Computed values

a mean-field microkinetic model on r²SCAN+rVV10//rev-vdW-DF2 (worse than guessing on published processes) predicts that the thermal ALD recipe for RuAl that alternates RuCl4 (first) and AlH3(N(CH3)3) (second) on (110)-oriented, Al/Ru-terminated RuAl (doses: 10 Pa for 2 s then 100 Pa for 10 s, with 5 s purges) (remark: this model missed its lab check; growth from the precursor alone may be false; some by-products' volatility is assumed; the precursor may be bound too weakly, as this method favours another spin; the slab's lower magnetic state isn't used; growth; the amount may depend on the film's assumed reach; the co-reactant alone keeps depositing its own metal) has a net Al GPC at 100 °C of 4.5 atoms/nm² and a net Ru GPC at 100 °C of 4.0 atoms/nm².
LC-ωPBE-D3(BJ)/SMD//B3LYP-D4 with no outer waters gives the aqueous conversion of [Ce(C6H4O2)2(C6H5O2)(OH)]³⁻ (roughly octahedral, doublet, ligand bound by 5 phenolic O, protonated at phenolic O) to [Ce(C6H4O2)3]³⁻ (octahedral, doublet, ligand bound by 6 phenolic O) (balanced by liquid water; ligand, in any protonation state: catecholate) (remark: not checked against measurements) a standard Gibbs energy difference (products − reactants) at 25 °C of -9.7 kJ/mol.
PBEsol ΔSCF on r²SCAN+rVV10 geometries predicts that a C atom (in CH5GaN; bonded to 3 H and Ga) of the adsorbed product of the step O-GaMe2* + NH3 → O-GaMe(NH2)* + CH4 (earlier: GaMe3 binds at O-H and loses Me as CH4) on SiO2(101) (α-cristobalite, single SiOH: 4.9 nm⁻²) (adsorption density 0.61 nm⁻²) (remark: its lab check passed, but had no case like this; the product may have lower forms) has an E_B(C 1s) (adsorbate-free surface E_vac = 0, calibrated to one experimental line) of 290.06 eV.
DD-PBE0 on HSE06 geometries gives F on C's site next to P on C's site in 4H-SiC in P63mc (4H polytype, charge +1, spin 1/2, on the quasi-cubic site of C and the quasi-cubic site of C, about C1 symmetry, nucleus: P with 4 Si at 2.16 to 2.24 Å, part of the defect, 3.54 Å from the atom with the most spin) an atomic spin population (Voronoi partitioning) of 0.020 electrons.
rev-vdW-DF2 gives an ordered monolayer of the sulfonic acid C8H18O3S (R-SO3H → RSO3* + ½ H2, R = octyl) on bare Au(111) (3.43 molecules per nm², 1 per cell) (remark: not checked against measurements; without the herringbone reconstruction) a SAM formation energy per molecule vs the unfunctionalized surface and gas-phase precursor (negative if exothermic) of -0.64 eV, a SAM formation energy per area vs the unfunctionalized surface and gas-phase precursor (favorable when negative) of -2.2 eV/nm² and a WF of the uncoated surface of 5.46 eV.
optB86b-vdW gives a HfSe2-supported HfSSe layer (Se-Hf-S bottom to top) in the registry halfway between AbC AcB and AbC BaC (bottom-up stacking notation, uppercase anions, strained into a commensurate 1×1 cell) (remark: not checked against measurements; sensitive to the choice of valence shells) a stacking energy ΔE_stack relative to the AbC AcB registry of 14.24 meV per unit cell and a vertical distance between the nearest atomic planes of adjacent layers of 3.206 Å.
RPBE on r²SCAN geometries gives Ti migration by the vacancy mechanism in AuAl2 in Fm-3m (on Al's site, paired with a vacancy of Al) (remark: the same calculation in r2SCAN missed its lab check) a diffusion activation energy at constant vacancy concentration of 0.88 eV.
HSE06 gives a defect pair of Ga incorporated on the Al sublattice and Ca incorporated on the Al sublattice in alpha-Al2O3 (charge 0, spin 1/2, about C1 symmetry, nucleus: Al with 6 O at 1.81 to 2.03 Å, 2.0 Å from the atom with the most spin) (remark: the isotropic part lacks core polarization) an isotropic hyperfine parameter a for ²⁷Al of -14.5 MHz and a ²⁷Al dipolar hyperfine coupling b (A_∥ = a_iso + 2b) of -0.54 MHz.
ωB97M-V//r²SCAN+rVV10 gives Cl2 on clean In0.5Ga0.5As(110) (not dissociated, surface concentration 0.69E14 cm-2) (remark: the same calculation in r2SCAN+rVV10 missed its lab check; the alloy is an ordered stand-in; at best metastable, as a reacted form is lower in r2SCAN+rVV10) an adsorption energy (negative if bound) of 0.00 eV.
LC-ωPBE-D3(BJ)/SMD//B3LYP-D4 gives the cleavage of the Si–O bond in the Ti silicate model cluster Si(OH)3-OTi(OH)3 by aqueous H3PO4 (explicit solvation by 3 further H2O, 1 mol dm⁻³ etchant, by an associative mechanism) (remark: this method missed its lab check; the metal has fewer neighbors than in many solids, so may react far more easily than its film; the metal may hold too few waters; forms with a further bridge, which can be much lower, were left out) a maximum Gibbs energy rise from the reactants or any minimum to a later transition state at 25 °C of 54.3 kJ/mol and a per-bond log10 TST rate (rate in s⁻¹) for 1 M etchant at T = 25 °C of 3.3.
r2SCAN gives an O atom (bonded to 3 Ga; to 4 Ga without the defect; 2.36 Å from the defect) at interstitial H (charge -1; as a hydroxyl; nearest metals Ga at 2.3 Å, Ga at 2.3 Å, Ga at 2.4 Å, Ga at 2.5 Å and Ga at 2.9 Å) in amorphous Ga2O3 (remark: not checked against measurements; a learned potential made the glass; metals trap two of the electrons; includes a lasting rearrangement of the glass; without the cell's charged background, about 0.2 eV higher per unit of positive charge; with the core hole its sign may differ) an O 1s BE shift (initial state only) vs. mean O BE of the defect-free film of -0.02 eV and a defect-induced initial-state shift in the O 1s binding energy of the same atom of -0.20 eV.
RPBE gives an intact Si-N bond near the Si3N4/Si interface on the (001) face (1.7 Å into the amorphous Si3N4 from interface 2, total charge 0, reaction: among the atoms of Si-N + H2, a step that breaks H-H and forms Si-H and N-H) (remark: one path at one site in one model; a more direct path may be much lower; not checked against measurements) an apparent reaction barrier measured from the isolated neutral site and gaseous H2 of 3.44 eV.
r²SCAN-D4//ωB97X-D3(BJ) predicts that gaseous Co(NH2)(cod) (name: amido(1,5-cyclooctadiene)cobalt) (remark: not checked against measurements) has an ionisation energy (vertical) of 6.71 eV, an adiabatic ionization potential of 6.13 eV, an AEA of 0.72 eV and a VDE of the anion of 0.70 eV.
r2SCAN predicts that Hf0.5Zr0.5O2 in the monoclinic P21/c phase (-1% biaxial strain relative to the polar phase's (011) plane, lowest-energy orientation for this phase, one Hf16Zr16O64 SQS cell) (remark: not checked against measurements) has a film energy relative to the polar orthorhombic phase (Pca2_1) film of -0.8 meV per formula unit.
HSE06 on r²SCAN+rVV10 geometries gives antipolar orthorhombic Pbca ZrO2 with a europium cation fraction of 12.5% and a compensating oxygen-vacancy concentration of 3.12% of O sites (zero stress, one Zr28Eu4O62 special quasirandom structure (SQS)) (remark: not checked against measurements; a more distorted form of the stress-free polar phase is lower; 4f levels left out) a HOMO offset relative to the polar orthorhombic Pca2_1 phase, with levels aligned at the anions of -0.03 eV and an E_CBM − E_CBM(polar Pca21 phase), aligned at the anions of 0.17 eV.
HISS + transition-state theory with r²SCAN prefactors gives interstitial O2 in amorphous Ga-Zn-O (Ga:Zn = 2:1) (mean of void-adjacent sites) (remark: a learned potential made the glass; not checked against measurements; it may sooner change its charge at most sites; a lower hop is often missed; one hop doesn't show how mobile it is) a log10 k for the minimum-barrier hop of O2 to a new site (k in s⁻¹), q = 0, at 100 °C of -10.1, a log10 k for the minimum-barrier hop of O2 to a new site (k in s⁻¹), q = 0, at 250 °C of -3.9 and a log10 k for the minimum-barrier hop of O2 to a new site (k in s⁻¹), q = 0, at 400 °C of -0.4.
HSE06 ΔSCF on r²SCAN geometries gives an In atom (neighbours O at 2.04, 2.07, 2.09, 2.26 and 2.29 Å; nearest metal Ga at 3.09 Å; 2.31 Å from the defect) at an O vacancy (charge +2; the missing O was bonded to 2 In and 2 Ga; nearest metals Ga at 2.3 Å, In at 2.3 Å, Ga at 2.4 Å, In at 2.6 Å and Ga at 3.4 Å) in amorphous indium gallium oxide with an atomic In:Ga ratio of 3:1 (remark: not checked against measurements; a learned potential made the glass; includes a lasting rearrangement of the glass; without the cell's charged background, about 0.2 eV higher per unit of positive charge) a ΔBE(In 3d) relative to the In mean in the defect-free film of 0.39 eV.
harmonic transition-state theory on r²SCAN+rVV10//rev-vdW-DF2 gives the reaction NH3* + F* → NH2* + HF* on Hf/N-terminated HfN(100) (remark: the same calculation in rev-vdW-DF2 missed its lab check on barriers; freeing the products takes more than this barrier; the path's real top is probably higher; only an estimate, as no saddle converged; a reactant or product has no intact minimum) a log10 of the forward rate coefficient in s⁻¹ per surface site at 200 °C, for unit coverages of the reactants of -4.9, a log10 of the forward rate coefficient in s⁻¹ per surface site at 300 °C, for unit coverages of the reactants of -1.8 and a log10 of the forward rate coefficient in s⁻¹ per surface site at 400 °C, for unit coverages of the reactants of 0.3.
PBEsol on r²SCAN geometries gives vacancy-mediated Ge diffusion in Ta2AlC in No. 194 (on the Al sublattice, in a pair with one Al vacancy) (remark: the same calculation in r2SCAN missed its lab check; diffusion in real samples may be far faster) a diffusion activation energy at the equilibrium vacancy concentration, bulk Al reference of 3.53 eV.
ωB97M-V/C-PCM//B3LYP-D4 predicts that the aqueous cleavage of the W-N bond of WO2(OH)-NHWO2OH (a cluster model of the oxidised surface of a nitride of W) by acid hydrolysis with H3O⁺ (3 further explicit waters, etchant at 1 mol/L, hydrolysis) (remark: this method missed its lab check; includes the metal's uptake of water; the metal may hold too few waters; forms with a further bridge, which can be much lower, were left out) has a Gibbs free energy of association of the separated reactants into the reactant complex at 25 °C of -77.7 kJ/mol, a Gibbs free energy of activation for W–N bond cleavage at 25 °C relative to the separated reactants of -24.6 kJ/mol and a Gibbs energy ΔG of the post-reactive complex relative to the reactants at infinite separation (25 °C) of -113.3 kJ/mol.
G0W0@ωB97X-D3(BJ)//ωB97X-D3(BJ) gives gaseous ZnI (name: zinc monoiodide) (remark: not checked against measurements) a binding energy of the occupied level numbered 1 from the HOMO, degenerate sets counted once of 8.4 eV, a binding energy of the occupied level numbered 2 from the HOMO, degenerate sets counted once of 9.7 eV, a binding energy of the occupied level numbered 3 from the HOMO, degenerate sets counted once of 11.2 eV, a binding energy of the occupied level numbered 4 from the HOMO, degenerate sets counted once of 12.0 eV, a binding energy of the occupied level numbered 5 from the HOMO, degenerate sets counted once of 17.9 eV and a binding energy of the occupied level numbered 6 from the HOMO, degenerate sets counted once of 20.7 eV.
r²SCAN+rVV10 with PBEsol's Born charges and ε∞ predicts that perovskite CaTiO3 with 6 Pb for Ca in 8 formula units (one quasi-random cell, stress-free, space group Pmm2, pseudocubic axes a ≤ b ≤ c, single domain at 0 K and fixed strain) (remark: this method missed its lab check; functionals give different forms of the perovskite cell; the cell is polar, so this may be a frozen ferroelectric's response; r2SCAN+rVV10 overestimates undoped CaTiO3's permittivity) has a large-signal permittivity along a over ±1 MV/cm of 57.8, a P_ind along a at 1 MV/cm of 5.03 μC cm⁻² and an a-axis stored energy density U at 1 MV/cm of 2.50 J/cm³.
HISS predicts that H_i in a-In-Ga-O (In:Ga = 1:2) (model 1 (180 atoms/cell)) (remark: a learned potential made the glass; the activation energy is too high, to judge by measurements) has a migration energy for long-range transport measured from the global-minimum site, charge state +1 of 1.40 eV.
rev-vdW-DF2 gives solid Ti(OCH2tBu)2(C6H6NO)2 (C6H6NO has SMILES [O-]Cc1ccccn1) (molecular crystal, space group Cₛ⁴ (Cc), Z = 2 per primitive cell) a density of 1.274 g/cm^3 and a unique-axis length of 22.701 Å.